Calculated properties

1. N at the Σ7 (321)[-111] symmetric tilt grain boundary in bcc W, most stable site, one solute atom per 0.94 nm²: r2SCAN meta-GGA r_min(N–W) measured from the solute 2.02 Å, Bader charge of the N solute -1.53 e, volume of the Voronoi polyhedron around the N solute 11.5 Å^3